## PtS2Cl2 [C2/m], freestanding sheet, 2 layers
r2SCAN+D3(BJ) results
EA: 6.19 eV

## LiO2Cl, substitutional bromine impurity at the chlorine site in a sheet, 1 in 8
MS2 results
remark: doubtful
EA: 1.75 eV

## BaAgVTe3 [P21/m], (010) surface, 8.5 Å film
GGA-PBEsol results
EA: 3.80 eV

## Sr4CaO5(001) surface [I4/m], 5.1 Å film
N12-SX results
EA: 1.01 eV

## Li2TiN2(11-20) surface [P-3m1], 7.6 Å film
r²SCAN results
EA: 2.63 eV

## ZrBrCl, neutral chlorine vacancy in a sheet, 36-atom cell
HSE results
EA: 3.63 eV

## Ag2AuGaF6(010) surface [C2/m], 17.1 Å film
r2SCAN+D3(BJ)-ATM results
EA: 4.77 eV

## Ag2GeSTe2(100) surface [Cmc21], 19.5 Å film
GGA-PBEsol results
EA: 4.62 eV

## BeCN2(110) surface [I-42d], 5.4 Å film
r²SCAN results
EA: 1.50 eV

## Mg2CuAs2O8(001) surface [P-1], 18.6 Å film
GGA-PBEsol results
EA: 6.07 eV

## TiVO4(010) surface [Imm2], 9.4 Å film
HSE results
EA: 4.27 eV

## In2SeS, neutral Se vacancy in a sheet, 32-atom cell
HSE results
remark: doubtful
EA: 4.38 eV